Computed values

Formula, Case, Functional, Remark, Shift in adsorption energy vs. the clean surface (positive if weaker) [eV]
RhCp(CO)2 adsorbed on Rh(211) precovered with 11.2 H per nm², 1.78 nm² surface supercell, optB88-vdW//rev-vdW-DF2, "the same calculation in rev-vdW-DF2 missed its lab check on clean surfaces; an adsorbate's ring lies on the surface, and has nearly left its metal; a bond is so stretched that an adsorbate may be little more than its pieces; it may split as it lands", 1.27
"Ni(CH2CHCH2)2/I-covered δ-Ni2Si(100) (b < a < c, Ni-terminated, 4.8 I/nm²)", 1.05 nm² surface supercell, rev-vdW-DF2, "this method missed its lab check on clean surfaces; close to its periodic image, so may depend on the cell's size; it binds differently on the clean surface", 1.92
TiI4 adsorbed on Al-terminated γ-TiAl(110) precovered with 6.6 C2H5 per nm², 1.37 nm² surface supercell, optB88-vdW//rev-vdW-DF2, the same calculation in rev-vdW-DF2 missed its lab check on clean surfaces; the surface itself rearranges; the program warned about an electronic state; may include a further rebuilding of the surface; it binds differently on the clean surface, 0.25
H2(ads) on Ru(10-15) at a preadsorbed TMM coverage of 3.0 nm⁻², "1.35 nm² cell, tmm: trimethylenemethane", r2SCAN+rVV10//rev-vdW-DF2, the same calculation in rev-vdW-DF2 missed its lab check on clean surfaces; it may split as it lands; the search may have missed a lower arrangement of the layer, 0.33
Ru(CO)4 on Ru/Si-terminated RuSi(110) (CsCl type) with 4.1 I/nm² precoverage, 0.97 nm² surface supercell, optB88-vdW//rev-vdW-DF2, the same calculation in rev-vdW-DF2 missed its lab check on clean surfaces; it may split as it lands, 0.90
NbBr5 adsorbed on the Si-terminated (10-12) face of NbSi2 after preadsorption of 3.3 N(CH3)2 species per nm², 1.53 nm² surface supercell, rev-vdW-DF2, "this method missed its lab check on clean surfaces; the layer rearranges into a higher form than its reference, and a lower one may exist; it may split as it lands; an adsorbed state may be short-lived; the search may have missed a lower arrangement of the layer", 1.39
Ir(C2H4)2Cp adsorbed on Ir(211) precovered with 7.7 O per nm², 1.82 nm² surface supercell, RPBE//rev-vdW-DF2, the same calculation in rev-vdW-DF2 missed its lab check on clean surfaces; it binds differently on the clean surface, 2.12
AlCl3 adsorbed on Al-terminated Al3Ti(110) precovered with 15.0 F per nm², 1.4 nm² cell, RPBE//rev-vdW-DF2, the same calculation in rev-vdW-DF2 missed its lab check on clean surfaces; the surface itself rearranges; the layer rearranges into a lower form than its reference; an adsorbed state may be short-lived; may include a further rebuilding of the surface; it binds differently on the clean surface, 0.82